Computed values

Crystal & Case & Method & Remark & Result \\
\hline
surface reaction Mo(NH3)(CO)2(ads) → Mo(CO)2(ads) + NH3(ads) on Mo/N-terminated β-Mo2N(001) & - & rev-vdW-DF2 & this method missed its lab check; the surface itself rearranges & activation energy from the adsorbed reactant 1.32 eV \\
CHNH2* → NH2* + CH* on W(110) & - & optB88-vdW//rev-vdW-DF2 & the same calculation in rev-vdW-DF2 missed its lab check & activation energy from the adsorbed reactant 0.44 eV \\
decomposition of B2* to 2 B* on Al-terminated Al3Ta(110) & - & rev-vdW-DF2 & this method missed its lab check & activation energy from the adsorbed reactant 2.14 eV \\
reaction Si2H6* → SiH3SiH2* + H* on Si-terminated CoSi2(111) precovered with 5.4 SiCl per nm² & 1.12 nm² cell & rev-vdW-DF2 & this method missed its lab check on clean surfaces' barriers & activation energy from the adsorbed reactant 0.67 eV; reverse activation barrier from the separately adsorbed products 1.32 eV; transition-state energy relative to the gas-phase reactant 0.19 eV \\
reaction Co(tmeda)Cl2* → Co(CH3N(CH2)CH2CH2N(CH3)CH3)Cl2* + H* on Co/Si-terminated CoSi(100) & tmeda: tetramethylethylenediamine & optB88-vdW//rev-vdW-DF2 & the same calculation in rev-vdW-DF2 missed its lab check; the barrier may be far too high, as the path may not begin at the reactant's lowest pose & activation energy from the adsorbed reactant 1.27 eV; transition-state energy relative to the gas-phase reactant -2.39 eV \\
reaction Ni(CH3CH(CH3)NC(CH3)NC(CH3)CH3)(iPr-amd)* → Ni(iPr-amd)* + CH3CH(CH3)NC(CH3)NC(CH3)CH3* on Ni-terminated δ-Ni2Si(100) (axes b < a < c) & iPr-amd: N,N'-diisopropylacetamidinate & rev-vdW-DF2 & this method missed its lab check & activation energy from the adsorbed reactant 0.17 eV \\
dissociation of adsorbed AlO into adsorbed Al and O on the Al-terminated RuAl(100) surface & - & r2SCAN+rVV10//rev-vdW-DF2 & the same calculation in rev-vdW-DF2 missed its lab check & activation energy from the adsorbed reactant 1.42 eV \\
reaction CN* → C* + N* on Si-terminated tetragonal WSi2(112) & - & r2SCAN+rVV10//rev-vdW-DF2 & the same calculation in rev-vdW-DF2 missed its lab check; a much lower path may exist & activation energy from the adsorbed reactant 2.13 eV \\
reaction Ni(acac)2* → Ni(acac)* + acac* on Ni/Si-terminated NiSi(111) precovered with 1.3 acac per nm² & 1.54 nm² cell, acac: acetylacetonate & RPBE//rev-vdW-DF2 & the saddle has no imaginary mode on a rigid slab; DFT didn't follow the whole path; the reactant is unbound in this method, so this means little & activation energy from the adsorbed reactant 0.08 eV \\
the reaction IrCp(CO)2* → Ir(CO)2* + (Cp)* on Ir(111) & - & RPBE//rev-vdW-DF2 & - & activation energy from the adsorbed reactant 0.43 eV; transition-state energy relative to the gas-phase reactant -0.93 eV \\
bond cleavage in SiH4* giving SiH3* + H* on Si-terminated C54-TiSi2(111) after preadsorption of 10.3 Cl atoms nm⁻² & 1.36 nm² cell & r2SCAN+rVV10//rev-vdW-DF2 & the same calculation in rev-vdW-DF2 missed its lab check on clean surfaces' barriers; the surface itself rearranges; the layer rearranges into a lower form than its reference; the layer has a lower arrangement that the search missed; counts from the reactant's rearranged layer; the top may be too high, as its layer is in a higher form than the reactant's; may include a further rebuilding of the surface & activation energy from the adsorbed reactant 0.94 eV \\
the reaction CH2CCH* → CH2C* + CH* on Cu(111) & - & rev-vdW-DF2 & this method missed its lab check & activation energy from the adsorbed reactant 1.62 eV \\
reaction Rh(acac)(cod)* → Rh(cyclo[CH2CH2CHCHCH2CHCHCH])(acac)* + H* on Rh(111) precovered with 3.8 NH per nm² & 1.57 nm² cell, acac: acetylacetonate, cod: 1,5-cyclooctadiene & rev-vdW-DF2 & this method missed its lab check on clean surfaces' barriers & activation energy from the adsorbed reactant 0.89 eV; E_TS(covered) − E_TS(clean), both relative to the gas phase 0.92 eV \\
Ru–ring bond cleavage in Ru(cyclo[CCHCHCHCH])(C2H5)(CO)2* on Ru(0001) to give adsorbed Ru(C2H5)(CO)2 and adsorbed cyclo[CCHCHCHCH] & - & rev-vdW-DF2 & this method missed its lab check; a ligand is bound by another atom than usual & activation energy from the adsorbed reactant 1.14 eV \\
reaction O2* → 2 O* on Si-terminated MnP-type RhSi(011) (axes b < a < c) & - & RPBE//rev-vdW-DF2 & it probably has a faster way to split & activation energy from the adsorbed reactant 0.00 eV; transition-state energy relative to the gas-phase reactant -1.65 eV \\
elementary step SiClF2* + * → SiClF* + F* on tetragonal MoSi2(112) with Si termination & - & RPBE//rev-vdW-DF2 & the saddle has no imaginary mode on a rigid slab & activation energy from the adsorbed reactant 0.67 eV \\
elementary step C2H2* + * → CHC* + H* on TaSi2(10-12) with Si termination & - & r2SCAN+rVV10//rev-vdW-DF2 & the same calculation in rev-vdW-DF2 missed its lab check & activation energy from the adsorbed reactant 0.98 eV; transition-state energy relative to the gas-phase reactant -1.86 eV \\
Al(N(CH3)2)2Cl* → Al(N(CH3)2)2* + Cl* on the Al/Ni-terminated NiAl(110) surface & - & RPBE//rev-vdW-DF2 & the saddle has no imaginary mode on a rigid slab; the top lies below the separated reactants or products & activation energy from the adsorbed reactant 0.73 eV; transition-state energy relative to the gas-phase reactant -0.30 eV \\
elementary step SiClF3* + * → SiClF2* + F* on NbSi2(10-12) with Si termination & - & rev-vdW-DF2 & this method missed its lab check & activation energy from the adsorbed reactant 0.72 eV; transition-state energy relative to the gas-phase reactant 0.44 eV \\
the reaction CH3NC(CH2)NCH2* → CH3NC(CH2)N* + CH2* on Si-terminated NiSi2(111) & - & r2SCAN+rVV10//rev-vdW-DF2 & the same calculation in rev-vdW-DF2 missed its lab check & activation energy from the adsorbed reactant 1.12 eV \\
the reaction CNH2* → CNH* + H* on Ni(111) & - & rev-vdW-DF2 & this method missed its lab check & activation energy from the adsorbed reactant 1.35 eV \\
elementary step CH3CH2CH* + * → CH3CH2C* + H* on Al3Ti(110) with Al termination & - & rev-vdW-DF2 & this method missed its lab check & activation energy from the adsorbed reactant 0.49 eV \\
the reaction Mo(PF2)(PF3)2* → Mo(PF3)2* + PF2* on Mo(110) & - & RPBE//rev-vdW-DF2 & - & activation energy from the adsorbed reactant 0.45 eV \\
the reaction Ti(NH2)F3* → TiF3* + NH2* on N/Ti-terminated TiN(100) & - & optB88-vdW//rev-vdW-DF2 & the same calculation in rev-vdW-DF2 missed its lab check & activation energy from the adsorbed reactant 1.89 eV \\
reaction Ta(CO)* → Ta* + CO* on N-terminated ε-TaN(10-11) & - & optB88-vdW//rev-vdW-DF2 & the same calculation in rev-vdW-DF2 missed its lab check; the top lies below the separated reactants or products & activation energy from the adsorbed reactant 1.03 eV \\
Al(CH3CH(CH2)CH3)2F* → Al(CH3CH(CH2)CH3)2* + F* on the Al/Co-terminated CoAl(110) surface & - & RPBE//rev-vdW-DF2 & only an estimate, as no saddle converged; the top lies below the separated reactants or products & activation energy from the adsorbed reactant 0.50 eV; transition-state energy relative to the gas-phase reactant 0.36 eV \\
the reaction AlH2I* → AlHI* + H* on Al-terminated θ-CuAl2(001) & - & r2SCAN+rVV10//rev-vdW-DF2 & the same calculation in rev-vdW-DF2 missed its lab check & activation energy from the adsorbed reactant 0.54 eV; transition-state energy relative to the gas-phase reactant -1.59 eV \\
Al(CH$_3$CH(CH$_2$)CH$_3$)2(acac)* → Al(CH$_3$CH(CH$_2$)CH$_3$)2* + acac* on the Al/Rh-terminated RhAl(110) surface & acac: acetylacetonate & rev-vdW-DF2 & this method missed its lab check; the barrier may be too low, as DFT didn't follow the whole path; DFT didn't follow the whole path & activation energy from the adsorbed reactant 1.09 eV; transition-state energy relative to the gas-phase reactant -0.70 eV \\
AlF2* dissociation to AlF* + F* on the IrAl(110) surface exposing both Al and Ir & - & RPBE//rev-vdW-DF2 & - & activation energy from the adsorbed reactant 0.93 eV \\
reaction SiCH3* → CH3* + Si* on Si-terminated TiSi(210) (axes b < c < a) & - & RPBE//rev-vdW-DF2 & - & activation energy from the adsorbed reactant 0.92 eV \\
surface step Si3H8(ads) → SiH3SiH2(ads) + SiH3(ads) on CsCl-structured RuSi(110) with mixed Ru/Si termination & - & r2SCAN+rVV10//rev-vdW-DF2 & the same calculation in rev-vdW-DF2 missed its lab check; an adsorbate has partly split; the barrier may be too low, as DFT didn't follow the whole path; it probably has a faster way to split & activation energy from the adsorbed reactant 1.36 eV \\